Calculated properties

1. wurtzite GaN (P63mc, hexagonal), Ir(Ga) center, charge +1, spin 1/2, about Cs symmetry, nucleus: Ga with 4 N at 1.93 to 1.99 Å, 3.19 Å from the atom with the most spin, mean of 2 alike: DD-PBE0 on HSE06 geometries (remark: the isotropic part lacks core polarization) isotropic hyperfine parameter a(⁶⁹Ga) -11.2 MHz, ⁶⁹Ga anisotropic hyperfine parameter b (A∥ = a + 2b) 0.90 MHz
2. monoclinic Ga2O3, Zn(Ga)–Sn(Ga) complex, charge +1, spin 1/2, on the Ga site with 4 O at a mean 1.84 Å and the Ga site with 6 O at a mean 2.00 Å, about Cs symmetry, nucleus: Ga with 6 O at 1.88 to 2.10 Å, 4.36 Å from the atom with the most spin, mean of 2 alike: DD-PBE0 on HSE06 geometries (remark: the isotropic part lacks core polarization) isotropic hyperfine parameter a(⁶⁹Ga) -3.37 MHz, ⁶⁹Ga anisotropic hyperfine parameter b (A∥ = a + 2b) 0.26 MHz